Calculated properties

With rev-vdW-DF2, we obtain for NbSnS₄ [P-6m2, #187] a formation energy of -0.65 eV per atom.